Computed values

When Ag7PbF12 [Cm] is calculated with HSE06, the theoretical band gap is 0.0 eV.
We ran HSE06 on Ca2Ni2Sn [No. 15] and found that its theoretical band gap is 0.0 eV.
When K3Ce2PrS6 [C2/m] is calculated with HSE06 (remark: 4f levels left out), the theoretical band gap is 2.9 eV.
When NaCoNp2S4 [No. 63] is calculated with HSE06, the theoretical band gap is 0.9 eV.
We ran HSE06 on LiZnAsO4 [No. 146] and found that its theoretical band gap is 5.2 eV.
When Rb2NiP2 [No. 63] is calculated with HSE06, the theoretical band gap is 1.9 eV.
When CoPd3Cu2 [P4/mmm] is calculated with r2SCAN, the theoretical band gap is 0.0 eV.
We ran HSE06 on MgCm2VO6 [No. 12] and found that its theoretical band gap is 2.7 eV.